Simulation summary

With HSE06 on r2SCAN geometries, we obtain for an In atom (bonded to 5 O at 2.10 to 2.19 Å) in amorphous In-Zn oxide (In:Zn = 2:1) (defect-free, quenched sample 3) (remark: such values missed their lab check, which had only other elements; a learned potential made the glass) a ¹¹⁵In nuclear quadrupole coupling constant (C_Q) of -211 MHz.
Calculations on Si3N4/Si(111) interface with a nearby nitrogen vacancy (4.5 Å into the amorphous Si3N4 from interface 1, at a site bonded to 3 Si, Fermi level at the VBM of Si, against N2 molecules) with DFT-r2SCAN (remark: one site in one model; not checked against measurements) yield a ΔEf, charge state +1 of 4.58 eV, a ΔEf, charge state 0 of 4.82 eV and a ΔEf, charge state -1 of 4.14 eV.
With LAK on r2SCAN geometries, we obtain for an O atom (bonded to 2 Ga and 1 Zn; 2.75 Å from the defect) at an O vacancy holding one H (charge -1; as H on metal; the missing O was bonded to 1 Ga and 3 Zn; nearest metals Zn at 1.8 Å, Zn at 1.9 Å, Zn at 1.9 Å, Ga at 2.3 Å and Zn at 3.2 Å) in non-crystalline Ga-Zn oxide of metal composition Ga:Zn = 1:2 (remark: such values missed their lab check; a learned potential made the glass; metals trap two of the electrons, and in HSE06 such forms are almost never as stable as charge +1) an electric quadrupole coupling constant C_Q of the O-17 nucleus of 5.00 MHz.
With HSE06 ΔSCF, we obtain for a Si atom (bonded to 1 H at 1.55 Å, 1 O at 1.73 Å and 3 Si at 2.41 to 2.46 Å; bonded to the added H; 0.6 Å into the Si from the interface) at interstitial H (charge -1; 0.3 Å into the Si from the interface) in a stack of SiO2 on (110) silicon (remark: atoms' shifts narrowly missed their lab check; one small model of the interface; the frozen core made Si's shifts 12% too large in test molecules) a Si 2p chemical shift relative to the same atom in the absence of the defect of -0.86 eV.
Calculations on the gas-phase oxidative addition Ru(PhEt) + H2S → RuH(PhEt)(SH) (PhEt: ethylbenzene) with ωB97M-V//ωB97X-D3(BJ) (ωB97X-V for some structures) (remark: this method missed its lab check on activation energies; spin-contaminated) yield an activation enthalpy at 298 K relative to the separated reactants on the singlet surface of -47.6 kJ/mol.
With r2SCAN on r2SCAN+rVV10 geometries, we obtain for a surface Si atom (bonded to N and 2 Si, and to F of the adsorbate; 1.6 Å below the adsorbate-free surface's top heavy atom) beside reacted XeF2 (split into Xe (with no bond to the surface) and 2 × F (on Si)) on Si(100)-(2×1), with one NH2 and one H on each dimer, and every NH2 on the same side of the row (coverage 0.85 per nm²) (remark: other products may be lower) a Si Bader charge (ground state) of 1.52 e and a Bader charge on Si in the core-hole state, including the charge of the hole of 0.79 e.
Calculations on the carbon-hydrogen pair (C(O)–H(i)) in c-In2O3 (charge 0, spin 1/2, about C1 symmetry) with DD-PBE0 on HSE06 geometries (remark: this charge is never the stable one) yield a total carbon spin population of 0.65 electrons, a total hydrogen spin population of 0.07 electrons, a total indium spin population of 0.06 electrons and a total oxygen spin population of 0.23 electrons.
With transition-state theory with Eckart tunneling on CCSD(T)//ωB97X-D3(BJ), we obtain for the metathesis reaction VOCl3 + SiH(CH3)3 → VH(O)Cl2 + SiCl(CH3)3 in the gas phase (remark: not checked against measurements; its basis overbinds saddles with such heavy atoms, so the barrier is probably too low) a log₁₀ of the second-order rate constant (cm³ molecule⁻¹ s⁻¹) in the infinite-pressure limit at 100 °C of -25.5, a log₁₀ of the second-order rate constant (cm³ molecule⁻¹ s⁻¹) in the infinite-pressure limit at 200 °C of -23.3, a log₁₀ of the second-order rate constant (cm³ molecule⁻¹ s⁻¹) in the infinite-pressure limit at 300 °C of -21.8 and a log₁₀ of the second-order rate constant (cm³ molecule⁻¹ s⁻¹) in the infinite-pressure limit at 400 °C of -20.7.
With DFT-PBEsol, we obtain for the band of the Si-O stretch of O bonded to two Hf and Si (mixed with the skeletal bend at Si bonded to three C and O; one mode per cell) at the reacting site after the step SiMe3Cl → SiMe3* + Cl* on bare (-111) surface of monoclinic HfO2 (1.3 nm² cell) (remark: the product may have lower forms) an average length of the stretching bonds of 1.688 Å.
Calculations on an O atom (bonded to 3 In; 3.32 Å from the defect) at interstitial H (charge +1; as a hydroxyl; nearest metals In at 2.6 Å, In at 2.6 Å, In at 2.6 Å, In at 2.8 Å and In at 3.2 Å) in non-crystalline In-Ga oxide of metal composition In:Ga = 3:1 with DFT-r2SCAN (remark: such values missed their lab check; a learned potential made the glass; includes a lasting rearrangement of the glass) yield an electric quadrupole coupling constant C_Q of the O-17 nucleus of 6.08 MHz and a ηQ of 0.41.
With RPBE + harmonic transition-state theory on rescaled rev-vdW-DF2 geometries and vibrations, we obtain for inward diffusion of F at the Si/Ti-terminated Ti5Si3(0001) surface (the most weakly bound atom of an adsorbed layer of 10.4 F atoms/nm² (5 per cell), with the others left on the surface, from its most stable site up to 2.15 Å deep to that 2.15 to 4.3 Å deep) (remark: not checked against measurements) a log₁₀(k/s⁻¹) at 200 °C of -2.2, a log₁₀(k/s⁻¹) at 300 °C of 0.4 and a log₁₀(k/s⁻¹) at 400 °C of 2.2.
With r2SCAN+rVV10//rev-vdW-DF2, we obtain for the reaction Si3H8* → SiH3SiH2SiH2* + H* on Si-terminated PtSi(011) (axes b < a < c) precovered with 4.4 PF3 per nm² (1.58 nm² cell) (remark: the same calculation in rev-vdW-DF2 missed its lab check on clean surfaces' barriers; the layer has a lower arrangement that the search missed; the search may have missed a lower arrangement of the layer; the clean surface was searched harder than the layer; the saddle is mainly another motion than the bond's breaking; it binds differently on the clean surface) a transition-state energy relative to that on the clean surface, both referenced to the gas phase of 0.23 eV.
With HSE06 on r2SCAN geometries, we obtain for an In atom (bonded to 6 O at 2.10 to 2.56 Å) in non-crystalline In-Ga oxide of metal composition In:Ga = 2:1 (defect-free, quenched sample 7) (remark: such values missed their lab check, which had only other elements; a learned potential made the glass; the sign means little, as η is near 1) a ¹¹⁵In nuclear quadrupole coupling constant (C_Q) of 234 MHz.
Calculations on an O vacancy near the interface of nitrided SiO2 on 4H-SiC(11-20) (3.4 Å into the amorphous SiO2 from interface 1, at a site bonded to 2 Si, Fermi level at the VBM of 4H-SiC, against O2 molecules) with HISS (remark: one site in one model; not checked against measurements) yield a ΔEf, charge state +2 of 6.16 eV, a ΔEf, charge state +1 of 6.69 eV and a ΔEf, charge state 0 of 6.06 eV.
Calculations on the reaction Sn-O-H* + SiCl4 → Sn-O-SiCl3* + HCl (next cycle's ligand exchange; following O-H* + SnCl4 → O-SnCl3* + HCl and then O-SnCl3* + H2O → O-SnCl2(OH)* + HCl and then O-SnCl2(OH)* + H2O → O-SnCl(OH)2* + HCl and then O-SnCl(OH)2* + H2O → O-Sn(OH)3* + HCl; the grafted Sn is bonded to one O and one OH of the surface) on OH-terminated α-cristobalite SiO2(101) with 4.9 OH nm⁻² as single silanols (1.63 nm² cell) with transition-state theory on rev-vdW-DF2//r2SCAN+rVV10 (remark: r2SCAN+rVV10 missed its lab check on barriers; a higher saddle may lie on the way; the starting surface has a lower form) yield a log10(kf/s⁻¹) at 300 °C starting from the adsorbed pre-reaction complex of 7.6 and a log10(kf/s⁻¹) at 400 °C starting from the adsorbed pre-reaction complex of 8.1.
Calculations on Ga dissolved in TiSi (Pnma) (rich limits set by the pure elements or spontaneous vacancies, ignoring other compounds) with RPBE on r2SCAN geometries (remark: not checked against measurements) yield an activation energy for interstitial diffusion at equilibrium under Ti-rich conditions, referenced to the most stable site of 6.76 eV and an activation energy for interstitial diffusion at equilibrium under Si-rich conditions, referenced to the most stable site of 5.28 eV.
With DFT-HSE06, we obtain for a zinc substitutional on yttrium (ZnY) in bixbyite Y2O3 (charge +2, spin 3/2, on the Y site with 6 O at a mean 2.28 Å, about C3 symmetry, nucleus: Y with 6 O at 2.20 to 2.39 Å, 2.39 Å from the atom with the most spin, mean of 3 alike) (remark: a lower, rearranged state exists; the ground state is unsure) a Voronoi spin population of the atom of -0.006 electrons, a s contribution to the site's PAW-sphere spin magnetisation of -0.002 electrons, an atomic d spin population ρd (PAW sphere) of -0.006 electrons and a f-projected spin magnetization within the atom's PAW sphere of 0.002 electrons.
With RPBE ΔSCF on r2SCAN+rVV10 geometries, we obtain for a C atom (bonded to 2 H, O and C; one of 4 alike) of intact adsorbed Si(OEt)4 on distorted cubic TaN(100) without adsorbates (coverage 0.65 per nm²) (remark: not checked against measurements; the thin slab distorts; the surface is metastable, as it has a lower form; the slab is probably too thin, so it may be 0.4 eV off; the hole is probably overscreened in this small cell) a core-level C 1s binding-energy shift (relative to C bonded to 2 H, O and C in gaseous Si(OEt)4, after adding the adsorbate-free surface's work function) of -1.37 eV.
With DFT-r2SCAN, we obtain for zinc diffusion along the CSL heterointerface of Ru(0001) and Ti-terminated TiN(111) (matched at 16:13 surface cells, rotated by 13.9°, TiN strained by 0.3% and 0.3%) (remark: this method missed its lab check; an idealized interface) an energy barrier for migration along [2-1-10] of the pair formed by Zn on a Ru site and a Ru vacancy of 2.11 eV and an energy barrier for migration along [01-10] of the pair formed by Zn on a Ru site and a Ru vacancy of 2.11 eV.
Calculations on a Ga atom (bonded to 4 O at 1.78 to 1.87 Å) in non-crystalline In-Ga oxide of metal composition In:Ga = 1:2 (defect-free, quenched sample 8) with DFT-r2SCAN (remark: such values missed their lab check; a learned potential made the glass; the sign means little, as η is near 1) yield a ⁷¹Ga NMR quadrupolar coupling parameter C_Q of -17.9 MHz and a ηQ of 0.98.
Calculations on a C atom (bonded to O and 2 C) of intact adsorbed hexafluoroacetylacetone (enol) on clean (110)-oriented In0.5Ga0.5As surface (coverage 0.69 per nm²) with r2SCAN ΔSCF on r2SCAN+rVV10 geometries (remark: not checked against measurements; the alloy is an ordered stand-in; less sure, as electrons probably drifted into a level that the hole pulls down) yield a relative C 1s binding energy (zero at C bonded to O and 2 C in Hhfac vapour, 1.23, 1.43 and 1.54 Å from the neighbouring heavy atoms) of -3.47 eV and a final-state (screening) part of the C 1s shift (relative to C bonded to O and 2 C in gaseous Hhfac, 1.23, 1.43 and 1.54 Å from its heavy neighbours) of -2.20 eV.
With rev-vdW-DF2, we obtain for an ordered monolayer of the carboxylic acid C12H24O2 (R-COOH → RCOO* + ½ H2, R = undecyl) on unmodified gold (111) (3.92 molecules per nm², 2 per cell) (remark: this kind of calculation missed its lab check; without the herringbone reconstruction) a monolayer height, measured from the uncoated surface's highest atom to the molecules' highest atom with H omitted of 12.5 Å.
With DD-RSH-CAM, we obtain for a bromine substitutional on tellurium (BrTe) in BiSbTe3 (P2/m) (an ordered alloy, on the 1e site with 2 Sb + 4 Bi neighbours at a mean 3.23 Å) a nearest-neighbour Br–Bi distance, charge state +1 of 3.27 Å and a Δr(Br) from the lattice site, q = +1 of 0.00 Å.
Calculations on [CeF2(OH)(H2O)5]⁺ in aqueous solution (dodecahedral, singlet) with B3LYP-D4/C-PCM with no outer waters yield an O–H bond length of the H with the most positive partial charge of 0.971 Å, a zero-point vibrational energy of 352.7 kJ/mol and a CN of Ce of 8.